Computed values

According to r2SCAN + Landauer transport, the bcc Mo Σ13(431)[-111] symmetric tilt GB with C solute (at interstitial sites, 0.99 atoms nm⁻² of solute) (remark: this method missed its lab check on pure metals' clean boundaries; may not be converged) has an impurity-induced excess boundary resistance (resistance × area) of 0.007 fΩ m², a Sharvin-corrected specific resistance of 0.817 fΩ m², an average reflection probability R of 49.2 % and a ballistic Landauer conductance per unit area of 0.6022 ×10¹⁵ S/m².